Simulation summary

near-interface H interstitial in SiO2/Ge(001) (5.6 Å into the amorphous SiO2 from interface 2, bonded to 1 O at charge +1, bonded to 1 Si at charge -1) was studied in TASK (remark: one site in one model; its depth differs with its charge; the same calculation in HSE06 missed its lab check), where its transition level above valence band of Ge (+1/-1) equals 0.70 eV.